DFT results

Calculations on a vacancy of O next to a vacancy of O in wurtzite ZnO (space group P63mc) (net spin 0 μB at charge +2 and 1 μB at charge +1) with HISS (remark: one charge is never the lowest (negative U); such barriers missed their lab check, and real ones can be far lower) yield a classical hole trapping barrier from configuration-coordinate potential energy curves, defect charge +1 before capture of 0.54 eV.

With hybrid DFT (HSE06), we obtain for N on O's site in β-Ga2O3 (space group C2/m) (on the O site with 3 Ga neighbours at a mean 1.87 Å, net spin 1 μB at charge 0 and 0 μB at charge -1, in a metastable form at charge -1) (remark: the host also self-traps holes; such barriers missed their lab check, and real ones can be far lower) a classical hole trapping barrier from configuration-coordinate potential energy curves, defect charge -1 before capture of 0.94 eV and a hole capture barrier from Marcus theory (initial charge state -1) of 0.78 eV.

Calculations on the Au interstitial (Au_i) in m-hafnia (net spin 0 μB at charge +3 and 1 μB at charge +2) with hybrid DFT (HSE06) (remark: one charge is never the lowest (negative U); such barriers missed their lab check, and real ones can be far lower) yield a classical barrier to electron trapping by the defect in charge state +3, from configuration-coordinate curves of 0.82 eV and a Marcus-theory energy barrier to electron capture, initial charge +3 of 0.89 eV.

With hybrid DFT (HSE06), we obtain for the Si–vacancy complex (Si_Ga–v_O) in IGZO (space group P2/m, #10) (with its cations ordered, on the O site with 1 Ga + 3 In neighbours at a mean 2.15 Å, net spin 1 μB at charge +2 and 0 μB at charge +1, in a metastable form at charge +1) (remark: one charge is never the lowest (negative U); the pair isn't bound at some charges; from an extrapolated curve; such barriers missed their lab check, and real ones can be far lower) a classical barrier to electron trapping by the defect in charge state +2, from configuration-coordinate curves of 0.05 eV, a Marcus-theory energy barrier to electron capture, initial charge +2 of 0.07 eV and a hole capture barrier from Marcus theory (initial charge state +1) of 1.08 eV.

Calculations on interstitial Ir in zinc-blende GaAs (space group F-43m) (net spin 1 μB at charge +2 and 2 μB at charge +1) with HISS (remark: the spin is unsure; from an extrapolated curve; such barriers missed their lab check, and real ones can be far lower) yield a classical hole trapping barrier from configuration-coordinate potential energy curves, defect charge +1 before capture of 0.00 eV.

With HISS, we obtain for an O atom occupying a N lattice site (O_N) in beta-silicon nitride (space group P63/m, #176) (on the N site with 3 Si neighbours at a mean 1.74 Å, net spin 1 μB at charge -2 and 0 μB at charge -3, in a metastable form at charge -2) (remark: it has rearranged away from the named sites; one charge is never the lowest (negative U); such barriers missed their lab check, and real ones can be far lower) a classical barrier to electron trapping by the defect in charge state -2, from configuration-coordinate curves of 0.53 eV, a Marcus-theory energy barrier to electron capture, initial charge -2 of 0.50 eV and a hole capture barrier from Marcus theory (initial charge state -3) of 2.42 eV.

Calculations on a Ta atom occupying a Si lattice site (Ta_Si) in zinc-blende Si0.5Ge0.5 (an ordered alloy, net spin 0 μB at charge +1 and 1 μB at charge 0, in a metastable form at charge +1) with DD-r²SCAN (remark: such barriers missed their lab check, and real ones can be far lower) yield a classical hole trapping barrier from configuration-coordinate potential energy curves, defect charge 0 before capture of 0.03 eV and a hole capture barrier from Marcus theory (initial charge state 0) of 0.03 eV.

With HISS, we obtain for a N-vacancy complex (N_Ge–v_Ge) in α-germanium (net spin 0 μB at charge -1 and 1 μB at charge -2) (remark: the spin is unsure; from an extrapolated curve; such barriers missed their lab check, and real ones can be far lower) a classical barrier to electron trapping by the defect in charge state -1, from configuration-coordinate curves of 0.23 eV.

With DFT (r2SCAN), we obtain for Pt on Ga's site in wurtzite GaN (space group P63mc) (net spin 2 μB at charge -1 and 1 μB at charge -2) (remark: the carrier changes its orbital on the way; one charge would lose its carrier to a band; from an extrapolated curve; such barriers missed their lab check, and real ones can be far lower) a classical hole trapping barrier from configuration-coordinate potential energy curves, defect charge -2 before capture of 1.56 eV.

With DFT (r2SCAN), we obtain for a Te atom occupying an O lattice site (Te_O) in m-zirconium dioxide (on the O site with 4 Zr neighbours at a mean 2.21 Å, net spin 0 μB at charge +6 and 1 μB at charge +5) (remark: it has rearranged away from the named sites; one charge is never the lowest (negative U); an unsure charge correction; one vibration describes it poorly; the host also self-traps holes; such barriers missed their lab check, and real ones can be far lower) a classical hole trapping barrier from configuration-coordinate potential energy curves, defect charge +5 before capture of 0.13 eV and a hole capture barrier from Marcus theory (initial charge state +5) of 0.09 eV.

With HISS, we obtain for a missing Si atom (v_Si) in sinoite (disilicon dinitride oxide) (net spin 1 μB at charge -1 and 0 μB at charge -2, in a metastable form at charge -1) (remark: one charge is never the lowest (negative U); from an extrapolated curve; such barriers missed their lab check, and real ones can be far lower) a classical hole trapping barrier from configuration-coordinate potential energy curves, defect charge -2 before capture of 0.60 eV.

With hybrid DFT (HSE06), we obtain for an Au atom occupying a Si lattice site (Au_Si) in quartz (silicon dioxide) (space group P3221, #154) (net spin 1 μB at charge 0 and 0 μB at charge -1) (remark: the carrier changes its orbital on the way; from an extrapolated curve; such barriers missed their lab check, and real ones can be far lower) a classical hole trapping barrier from configuration-coordinate potential energy curves, defect charge -1 before capture of 0.43 eV.